First-principles data

rVV10 run on Hf2ZrS2Se4 [C2/m], -2% biaxial strain in the (001) plane finished: volume = 24 Å3/atom
DFT-PBEsol run on K3Na6As2P [Immm, orthorhombic], (010) plane strained biaxially by +1.5% finished: volume = 25 Å3/atom
DFT (LDA) run on zirconium tin silicide (Zr6SnSi) [Pm-3, cubic] finished: volume = 20 Å3/atom
EAM (force field) run on TiPt6Pd [P4/mmm], +2% biaxial strain in the (001) plane finished: volume = 15 Å3/atom
rigid-ion Morse (force field) run on Zn2SnSiO6 [R3, rhombohedral], (11-20) plane strained biaxially by +2.4% finished: volume = 10 Å3/atom
PET-OMat-S (machine-learned potential) run on Ni2Au intermetallic [I4/mmm, tetragonal] finished: volume = 13 Å3/atom
PET-MAD-S 1.6 (machine-learned potential) run on Rb2NbSeI2Br3 [Fmm2, orthorhombic] finished: volume = 36 Å3/atom
DFT-PBEsol run on LaYAuZn [F-43m] finished: volume = 24 Å3/atom
MACE-MPA-0 (machine-learned potential) run on BaPbBO3Br [P3], -2.4% biaxial strain in the (0001) plane finished: volume = 24 Å3/atom
MACE-MPA-0 (machine-learned potential) run on yttrium lutetium oxide (YLuO4) [C2/m, monoclinic] finished: volume = 13 Å3/atom
DFT-PBEsol run on gallium aluminum nitride (Ga3AlN4) [R3m, rhombohedral] finished: volume = 11 Å3/atom
DFT-PBEsol run on barium strontium lead oxide (BaSrPb2O6) [I-42m, tetragonal] finished: volume = 15 Å3/atom
DFT-PBEsol run on Ba2Sr2P2O [I4/mmm, tetragonal] finished: volume = 28 Å3/atom
M06-SX run on TiPdNiIn intermetallic [F-43m, cubic] finished: volume = 15 Å3/atom
DFT (LDA) run on Al2NP [Pmn21, orthorhombic], under 3 GPa finished: volume = 14 Å3/atom
DFT-PBEsol run on tin silicide (SnSi3) [P-6m2, hexagonal] finished: volume = 23 Å3/atom
DFT-r2SCAN run on Ag2CdSiSe2Te2 [C2, monoclinic] finished: volume = 28 Å3/atom
DFT-PBEsol run on Cs2RbK3TeS2Se3 [P1, triclinic] finished: volume = 37 Å3/atom
HSE06+D3(BJ) run on copper vanadium sulfide (Cu2VS4) [P-42m, tetragonal], (001) plane strained biaxially by +0.8% finished: volume = 20 Å3/atom
DFT-HSE06 run on lanthanum manganese antimonide (La3MnSb) [P4mm, tetragonal] finished: volume = 29 Å3/atom
DFT-PBEsol run on indium gold antimonide (InAu2Sb) [R-3m, rhombohedral], +2.4% [1-100] uniaxial strain finished: volume = 22 Å3/atom
HISS run on BaScSiF [P4/nmm, tetragonal], (100) plane strained biaxially by +1.5% finished: volume = 26 Å3/atom
DFT (LDA) run on GaIn2As2Sb [I-4m2, tetragonal] finished: volume = 27 Å3/atom
GFN1-xTB (tight binding) run on GeSi6C [R3m, rhombohedral], under 10 GPa finished: volume = 18 Å3/atom